Au3Al2GaSe6 (space group C2/m) | HSEsol (remark: doubtful: it includes the strain energy of another functional's geometry) | mixing energy relative to AuAlSe2 and AuGaSe2 in the R-3m structure: 0.637 meV per atom